Simulation summary

## RuCo$_4$Ni$_3$ [Pmm2, #25], (1 1 0)-oriented surface, 8.1 Å film
r²SCAN results
remark: doubtful
vacuum work function: 4.95 eV

## CaLaCo4P4 [P4/mmm], (101) surface, 3.5 Å film
HSE results
remark: doubtful
vacuum work function: 4.64 eV